{"compound": "Al2SiO5 on GaN(0001)", "system": "Ga atom (bonded to 3 N at 1.98 to 2.00 Å; 0.0 Å from the defect's centre; 0.8 Å into the GaN from the interface at the Ga face (0001) of GaN) at a Ga dangling bond (backed by three N) (charge 0; spin moment 1 μB; 0.8 Å into the GaN from the interface at the Ga face (0001) of GaN) in a stack", "method": "PBEsol ΔSCF on HSE06 geometries", "remark": "atoms' shifts narrowly missed their lab check; one small model of the interface", "initial-state part of the Ga 2p shift (relative to the mean line inside the GaN without the defect) [eV]": -0.04, "final-state (screening) part of the Ga 2p shift (relative to the mean line inside the GaN without the defect) [eV]": -0.15}